| Formula | Symmetry | Theory | Mn 3d PDOS per atom integrated over occupied states | Centroid of the occupied Mn 3d PDOS (E_VBM = 0) [eV] | H 1s PDOS per atom integrated over occupied states | Centroid of the occupied H 1s PDOS (E_VBM = 0) [eV] | S 3p PDOS per atom integrated over occupied states | Centroid of the occupied S 3p PDOS (E_VBM = 0) [eV] |
|---|---|---|---|---|---|---|---|---|
| MnSO4·H2O | C2/c | r2SCAN+U | 5.2 | -2.17 | 0.4 | -8.70 | 1.2 | -7.38 |